DFT results

Formula & Space group & System & Theory & Remark & Result \\
\hline
Σ5 (310)[001] symmetric tilt grain boundary in θ-CuAl2 & - & - & RPBE & not checked against measurements & work of separation 2.00 J/m² \\
RuAl₆(s) formation via Ru(CO)₅(g) + 6 Al(C₂H₅)₃(g) → RuAl₆(s) + 9 C₂H₄(g) + 9 C₂H₆(g) + 5 CO(g) & - & - & rev-vdW-DF2 & this method missed its lab check, putting depositions too far uphill & electronic reaction energy 2.37 eV; reaction free energy with each gas at 1 bar (200 °C) -7.85 eV; reaction free energy with each gas at 1 bar (300 °C) -9.83 eV; reaction free energy with each gas at 1 bar (400 °C) -11.76 eV \\
bimolecular gas-phase exchange MoO₂I₂ + Al(CH₃)₂Cl → MoO₂ClI + Al(CH₃)₂I & - & - & ωB97X-D3(BJ) & - & reaction entropy at 298 K and 1 bar 7.3 J/(mol K); zero-point contribution to the reaction enthalpy 0.3 kJ/mol \\
wurtzite AlN with Zn on 4.17% of the cation sites and Ta on 2.08% of the cation sites & - & stress-free, one quasi-random Al45Zn2TaN48 cell, lowest unconstrained path found for polarization reversal in 48 formula units & HSE06 on r2SCAN+rVV10 geometries & not checked against measurements & switching barrier 87.1 meV per formula unit \\
zinc-blende GaP & F-43m & O on P's site, charge +1, no free-carrier scattering, 1e20 defects/cm³, 300 K, relaxation-time approximation & PBEsol (partly with r2SCAN force constants) + T-matrix and Boltzmann transport & the same calculation in r2SCAN missed its lab check on dopants that give free carriers; the defect's scattering is probably a little low; rough, as an atom is too loosely held to be harmonic & phonon frequency (below which 50% of the heat is carried) 2.3 THz; phonon mean free path (below which 50% of the heat is carried) 91 nm \\
the transition state of the gas-phase silylation Al(C2H5)3 + SiH4 → Al(C2H5)2(SiH3) + C2H6 & - & singlet path & ωB97X-D3(BJ) & - & Al-C distance (breaking bond) 2.12 Å; Al-C Mayer bond order (breaking bond) 0.65; H-Si distance (breaking bond) 1.87 Å; H-Si Mayer bond order (breaking bond) 0.39; Al-Si distance (forming bond) 2.63 Å; Al-Si Mayer bond order (forming bond) 0.45 \\
nitrogen-doped GaAs (F-43m) with a dopant concentration of 3.4×10²⁰ atoms/cm³ (1.56% of the arsenic replaced) & - & periodically doped with neutral impurities, r2SCAN cell parameters from before doping, excluding SOC & DFT-r2SCAN & not checked against measurements & number of free carriers per dopant in the host's bands 0.00 \\
amorphous Si3N4 with 4.3 NH2 and 4.3 NH per nm² & - & bis(ethylcyclopentadienyl)ruthenium adsorbed on a full inhibitor layer of acetylacetone (enol) (bound by Hacac + NH2* → C5H7O2* + NH3; 3.4 per nm²), 1.16 nm² cell, gas at 10 Pa & transition-state theory on rev-vdW-DF2//r2SCAN+rVV10 & not checked against measurements; one patch of a glass that a learned potential made; the slab has a lower form; with estimated vibrations & log10 of the equilibrium fractional coverage by the intact molecule, ignoring reactions (250 °C) -8.7 \\
the gas-phase ion-pair formation e⁻ + MoBr(CO)4 → MoBr(CO)3⁻ + CO⁺ + e⁻ & - & - & r2SCAN-D4//ωB97X-D3(BJ) & not checked against measurements & thermochemical threshold energy at 0 K 11.51 eV \\
a-SiO₂ (4.1 OH/nm²) & - & reaction O-H* + RuCp2 → O-Ru(C5H5)* + CpH (RuCp2 = bis(cyclopentadienyl)ruthenium) at a full inhibitor layer of acetic acid (bound by AcOH + OH* → C2H3O2* + H2O; 3.4 per nm²), lateral cell area: 1.45 nm² & optB88-vdW//r2SCAN+rVV10 & not checked against measurements; one patch of a glass that a learned potential made; the slab has a lower form & reaction energy (from the separated reactants to the adsorbed products) 1.46 eV \\
HF₂⁻ attack on a Si(OSiH₃)F₂-OSiH₃ cluster representing SiO₂ with Si–O bond rupture in aqueous medium & - & 3 added explicit waters, c(etchant) = 1 mol/L, along the associative path & ωB97M-V/SMD//B3LYP-D4 & this method missed its lab check; in ωB97M-V/SMD it lies below a neighboring minimum, so is no barrier from that side & Gibbs energy of the first transition state relative to the separated reactants (Si-F forms, 25 °C) 22.0 kJ/mol \\
amorphous oxide with a metal composition of In:Ga:Zn = 1:1:4 & - & O atom (bonded to 1 In, 1 Ga and 2 Zn at 1.84 to 2.24 Å), defect-free, melt-quenched sample 1 & DFT-r2SCAN & such values missed their lab check; a learned potential made the glass & quadrupole coupling C_Q of ¹⁷O -1.83 MHz; field-gradient asymmetry η 0.57 \\
non-crystalline Ga₂O₃ & - & Ga atom (neighbours O at 1.80, 1.83, 1.85 and 1.90 Å; nearest metal Ga at 2.78 Å; 4.29 Å from the defect) at an O vacancy (charge +1; the missing O was bonded to 2 Ga; nearest metals Ga at 1.9 Å, Ga at 2.9 Å, Ga at 3.1 Å, Ga at 3.4 Å and Ga at 3.5 Å) & LAK on r2SCAN geometries & not checked against measurements; a learned potential made the glass; the isotropic part lacks core polarization; this form is never the stable one in HSE06 & isotropic ⁶⁹Ga hyperfine coupling 22.8 MHz; principal ⁶⁹Ga hyperfine value (smallest in size) 21.2 MHz; principal ⁶⁹Ga hyperfine value (middle in size) 21.9 MHz; principal ⁶⁹Ga hyperfine value (largest in size) 25.4 MHz \\
amorphous InGaZnO4 (cooled at 270 K/ps) & - & In atom (neighbours O at 2.07, 2.08, 2.15 and 2.17 Å; nearest metal Zn at 2.91 Å; 4.4 Å from the defect) at an O vacancy (charge +1; the missing O was bonded to 2 In and 1 Ga; nearest metals In at 2.0 Å, In at 2.1 Å, Ga at 2.3 Å, Ga at 3.5 Å and In at 3.8 Å) & LAK on r2SCAN geometries & a learned potential made the glass; this form is never the stable one in HSE06 & net s spin on the atom (in its PAW sphere) 0.006 electrons; net p spin on the atom (in its PAW sphere) 0.002 electrons; net d spin on the atom (in its PAW sphere) 0.000 electrons \\
monoclinic HfO2 & P21/c & Mg on Hf's site, net spin 1 μB at charge -1 and 0 μB at charge -2 & DD-r2SCAN & one charge is never the lowest (negative U); from an extrapolated curve; such values missed their lab check & relaxation energy (charge -1, from the geometry of charge -2) 1.31 eV; Huang Rhys factor (charge -1, from the geometry of charge -2) 38 \\
CaCu5-type YCu5 & P6/mmm & r2SCAN structure & LAK & - & mean Fermi velocity 7.07 ×10⁵ m/s \\